We ran PBE on a 2D slab of TaCrSe4 (+1.6% uniaxial strain along the shortest lattice vector) and found that its density of states within about 0.2 eV of the Fermi level is 0.376 states/eV per atom, its spin polarisation near the Fermi level is 11.10 % and its largest spin moment on one atom is 2.423 μB.

We ran SCAN on GaInNAs (R3m) and found that its density of states within about 0.2 eV of the Fermi level is 0.091 states/eV per atom.